PBEsol ΔSCF on r²SCAN+rVV10 geometries run on ZnO(0001) (wurtzite, hydroxylated, 5.6 bridging OH/nm²), surface Zn atom (bonded to 4 O; 1.3 Å below the adsorbate-free surface's top heavy atom) beside intact adsorbed iPrOH, areal coverage of 0.92 per square nanometer (remark: the slab has an unscreened polarization field; the slab's own field lowers the top's lines by roughly 0.2 eV against the substrate's; its calibration, in a metal, may not carry over; at best metastable, as a reacted form is lower; a bond of the surface opens) finished: Zn 2p3/2 binding energy (referenced to the vacuum level of the adsorbate-free surface, calibrated to one measured line) = 1024.66 eV